compound; symmetry; case; theory; result
ZrSnPt2S8; P3m1; -; r²SCAN0; "computed widest gap in the density of states around EF 1.683 eV; computed energy gap between occupied and unoccupied states 1.683 eV"
body-centered cubic gold; -; -; TPSS; N(E) within ~0.4 eV of EF 0.282 states/eV per atom
stibnite antimony sulfide; -; vanadium substituting for Sb (3-fold site), 1 in 16; r²SCAN+rVV10; "unit cell dimension a 11.57 Å; lattice constant b 3.853 Å; cell parameter along the c axis 10.79 Å; doped-site bond distance d_avg, averaged over the 3 nearest neighbours 2.472 Å; lattice volume change on a per-atom basis -2.542 %"
high-pressure clinoenstatite (magnesium metasilicate); C2/c; Ag substituting for Si (Ag_Si), 1 in 8; HSE06; "unit cell dimension a 9.586 Å; lattice constant b 8.885 Å; cell parameter along the c axis 5.067 Å; doped-site bond distance d_avg, averaged over the 4 nearest neighbours 2.044 Å; lattice volume change on a per-atom basis 3.209 %"